First-principles data

oxygen interstitial (O_i) in amorphous In-Ga oxide with In:Ga = 1:1, where the defect of charge 0 is a peroxide species, first O coordinated to Ga at 1.90 Å and In at 2.18 and 2.53 Å, second to In at 2.13 and 2.43 Å | HISS (remark: a learned potential made the glass; not checked against measurements, and a related check on crystals missed; one site in one model) | transition level below conduction band (0/-2): 1.47 eV
interstitial O in amorphous In-Ga-Zn oxide (In:Ga:Zn = 3:1:1), at a site where it rests at charge 0 as a peroxide ion, with O bonded to Zn at 2.00 Å, In at 2.19 Å, In at 2.21 Å, and O bonded to In at 2.33 Å, In at 2.42 Å, Zn at 2.50 Å, In at 2.55 Å | DD-PBE0 (remark: a learned potential made the glass; not checked against measurements, and a related check on crystals missed; a single hole may be bound too weakly; one site in one model; includes a lasting rearrangement of the glass) | transition level below conduction band (-1/-2): 1.20 eV | transition level above valence band (-1/-2): 1.70 eV